Computed values

transition-state theory on RPBE//r2SCAN+rVV10 run on otherwise hydrogen-covered silicon (001)-(2×1) surface with SB steps in the nonrebonded configuration, reaction Si3H8(g) → SiH(SiH3)2* + H* (dissociative adsorption) at two neighbouring atoms of a step's edge (bare Si and bare Si), 4.73 nm² simulation cell (remark: r2SCAN+rVV10 missed its lab check on barriers; a spin crossing wasn't calculated; its electronic state is in doubt) finished: lg(r/s⁻¹) per free surface site, gas → TS, 1 Torr, 400 °C = -3.7, lg(r/s⁻¹) per free surface site, gas → TS, 1 Torr, 600 °C = -2.3, lg(r/s⁻¹) per free surface site, gas → TS, 1 Torr, 800 °C = -1.4, lg(r/s⁻¹) per free surface site, gas → TS, 1 Torr, 1000 °C = -0.8
transition-state theory on HSE06-D3(BJ)//r2SCAN+rVV10 with a ωB97M-V cluster correction run on α-cristobalite SiO2(101) with 4.9 single silanols per nm², reaction O-BH2* + NH3 → O-BH(NH2)* + H2 (co-reactant's ligand exchange; following O-H* + BH3 → O-BH2* + H2; the grafted B is bonded to one O of the surface), 1.63 nm² cell (remark: r2SCAN+rVV10 missed its lab check on barriers) finished: log_10 r for barrier crossing from the gas phase (r in s⁻¹ per unoccupied site, p = 1 Torr, T = 300 °C) = 0.4, log_10 r for barrier crossing from the gas phase (r in s⁻¹ per unoccupied site, p = 1 Torr, T = 400 °C) = 0.4, common logarithm of the rate coefficient in s⁻¹ for reaction from the adsorbed state at T = 100 °C = -3.3, common logarithm of the rate coefficient in s⁻¹ for reaction from the adsorbed state at T = 200 °C = 0.0, common logarithm of the rate coefficient in s⁻¹ for reaction from the adsorbed state at T = 300 °C = 2.1, common logarithm of the rate coefficient in s⁻¹ for reaction from the adsorbed state at T = 400 °C = 3.6